Within rev-vdW-DF2 on r2SCAN+rVV10 geometries, lone rhenium adatom on suspended monolayer graphene with a subnanometre one-ring pore (six C atoms removed) whose 6 edge atoms are each capped by one fluorine atom (remark: the same calculation in r2SCAN+rVV10 missed its lab check; a lower state that displaces an atom of the sheet isn't counted) is found to have a most favourable site energy, adatom on the perfect sheet taken as zero of -0.52 eV.
gaseous Ge(CH2tBu)Cl3⁻ (doublet, anion of: trichloro(neopentyl)germane) was studied in ωB97X-D3(BJ), where its Hirshfeld atomic charge of Ge equals 0.23 e, its Hirshfeld charge on the neopentyl ligand equals -0.23 e, its algebraically smallest Hirshfeld charge of an individual chlorine atom equals -0.36 e, its maximum Hirshfeld atomic charge q_max(Cl) equals -0.28 e, its unpaired spin population on germanium from Hirshfeld analysis equals 0.47 and its Hirshfeld spin population on the neopentyl ligand equals 0.09.
Within r2SCAN+rVV10, CF2 adsorbate on the clean (110) surface of tantalum (not dissociated, surface concentration 0.81E14 cm-2) (remark: this method missed its lab check; at best metastable, as a reacted form is lower in r2SCAN+rVV10) is found to have a ΔE_ads (negative means binding) of -2.93 eV.
Within RPBE//rev-vdW-DF2, atomic H adsorbed on Ru(0001) precovered with 1.9 PhEt per nm² (1.59 nm² cell, PhEt: ethylbenzene) (remark: the same calculation in rev-vdW-DF2 missed its lab check on clean surfaces) is found to have an energy of formation from H2(g) of -0.54 eV.